Simulation summary

We ran r2SCAN+rVV10 on C5H11KO8S (#4) and found that its formation energy is -0.82 eV per atom.

When C14H15NO7 (P21) is calculated with HSE06 hybrid DFT, the calculated lowest direct bandgap is 3.67 eV and the calculated band gap including spin-orbit coupling is 3.67 eV.

We ran r2SCAN meta-GGA on Ru2CaGeP (#107) and found that its λ at the reflectance dip is 740 nm and its dip reflectivity R_dip is 39 %.

We ran r2SCAN meta-GGA on In9Au2Y3 (#71) and found that its volume is 24.1 Å3/atom.